First-principles data

PbSi2Ge3 (Imm2) | r²SCAN | lowest optical phonon at the zone centre (negative if imaginary) 52.15 cm⁻¹ | mean lattice thermal conductivity at 300 K 19.77 W/(m K) | mean lattice thermal conductivity at 300 K with a single isotope of each element 21.21 W/(m K)
β-Si3N4, -0.75% [11-20] uniaxial strain | DFT-LDA | energy relative to the unstrained cell 0.567 meV/atom | uniaxial stress, positive in tension -2.353 GPa
VRh (P2/m), biaxially strained by -1% in the (001) plane | r2SCAN+SOC | calculated band gap 0.00 eV
CaScP (P4/nmm) | r2SCAN+rVV10 | energy of formation -1.07 eV per atom
YPdGe2 (R-3m) | vdW-DF3-opt1 | energy of formation -0.77 eV per atom
K2AcLaSe4 (P2/m) | DD-r2SCANH | calculated smallest direct gap 3.917 eV
Sc3TiBi2P2 (P3m1) | PBEsol+DMFT | calculated band gap 0.00 eV
Sr2Cu (I4/mmm) | r²SCAN | calculated band gap 0.00 eV